DFT results

Compound	Space group	Case	Method	Remark	Substitution energy [eV]
CN2Nb2W	P3m1, No. 156	C-site P (P_C), sublattice concentration 1/4	GGA-PBE	-	1.09
O9Pb3Ti2Zr	Pmm2, No. 25	Pb-site Cu (Cu_Pb) (site 2 of 2), sublattice concentration 1/6	SevenNet-0+D3(BJ) (machine-learned potential)	-	2.04
Ga2Al3As3Sb2	Cm	Si substituting for Al (site 2 of 3), 1 in 9	GGA-PBEsol	doubtful	1.50
MgCu2-type BaPd2	-	Pd-site Ag (Ag_Pd), sublattice concentration 1/16	GGA-PBE	doubtful: it includes the strain energy of another functional's geometry	0.71
O5Ta2	Cmmm, No. 65	Ta-site Nb (Nb_Ta), sublattice concentration 1/8	DFT-LDA	doubtful	0.54
C2SiTa	P3m1, No. 156	C-site N (N_C) (site 4 of 6), sublattice concentration 1/18	GGA-PBE	-	-0.79
MAX-phase CGeTi2	-	Ti-site Mo (Mo_Ti), sublattice concentration 1/16	PET-OMat-S (machine-learned potential)	-	1.11
AlGaN2	Cm, No. 8	N-site P (P_N) (site 2 of 6), sublattice concentration 1/12	GGA-PBEsol	-	3.15